{"formula": "PdCoO2 delafossite", "case": "Pd-site Rh (Rh_Pd), substitution level 1/7", "xc": "PET-OMAD-S (machine-learned potential)", "substitution energy [eV]": 0.28}
{"formula": "SrGd2O4", "sg": "Fd-3m", "case": "Sr-site Pb (Pb_Sr), substitution level 1/4", "xc": "PET-OMat-S+D3(BJ) (machine-learned potential)", "substitution energy [eV]": 3.81}
{"formula": "YRh4Ga6", "sg": "P-6m2", "case": "Rh-site Pt (Pt_Rh) (9-fold site), substitution level 1/12", "xc": "r2SCAN+SOC", "substitution energy [eV]": -0.27}
{"formula": "ordered Sc0.5Al0.5N", "sg": "Pm", "case": "N-site P (P_N) (site 3 of 6), substitution level 1/12", "xc": "AM05", "remark": "doubtful: it includes the strain energy of another functional's geometry", "substitution energy [eV]": 4.54}
{"formula": "CdHg4Te5", "sg": "Cm", "case": "Ga substituting for Hg (site 2 of 2), 1 in 12", "xc": "r²SCAN", "remark": "doubtful", "substitution energy [eV]": 0.13}
{"formula": "tetragonal LaVO4", "sg": "I41/amd", "case": "Sb substituting for V, 1 in 6", "xc": "r2SCAN+rVV10", "remark": "doubtful: it includes the strain energy of another functional's geometry", "substitution energy [eV]": 4.91}
{"formula": "MgAl2O4", "sg": "Cmcm", "case": "Ta substituting for Al, 1 in 12", "xc": "r²SCAN", "remark": "doubtful", "substitution energy [eV]": 4.91}
{"formula": "η-Fe5Si3", "case": "Fe-site Ir (Ir_Fe) (8-fold site), substitution level 1/20", "xc": "SCAN+rVV10", "remark": "doubtful: it includes the strain energy of another functional's geometry", "substitution energy [eV]": -0.09}